Calculated properties

DFT-HSE06 predicts that In5NP2As2 (R3m) has a mean atomic volume of 25 A^3/atom.

revM06 gives Hg1 Mg1 S2 (P-4m2, no. 115) (ε_[100] = -3%, uniaxial) a mean atomic volume of 24 A^3/atom.

DFT-HSE06 gives Ge2 Pd1 Pt1 (Pmn2_1, no. 31) a mean atomic volume of 16 A^3/atom.

DFT-r2SCAN predicts that Hg4 S3 Se3 Zn2 (P3m1, no. 156) has a mean atomic volume of 25 A^3/atom.

DFT-r2SCAN gives Cr1 Ta4 (I4/m, no. 87) a mean atomic volume of 17 A^3/atom.

rVV10 predicts that Al1 Ga5 Te6 (Cm, no. 8) has a mean atomic volume of 31 A^3/atom.

AM05 predicts that Ba1 Sb1 Zn2 (P4mm, no. 99) has a mean atomic volume of 28 A^3/atom.

DFT-r2SCAN predicts that C3 Ta1 Zr2 (P-3m1, no. 164) has a mean atomic volume of 12 A^3/atom.

PET-OMAD-S (machine-learned potential) predicts that Ca1 O4 Zn3 (P-43m, no. 215) has a mean atomic volume of 13 A^3/atom.

DFT-HSE06 gives TiCuAl2 (P4/mmm) a mean atomic volume of 15 A^3/atom.

optB88-vdW predicts that SrZnAl2O5 (C2) has a mean atomic volume of 12 A^3/atom.

MACE-MPA-0 (machine-learned potential) gives As2 Ga1 In1 O8 (Immm, no. 71) a mean atomic volume of 11 A^3/atom.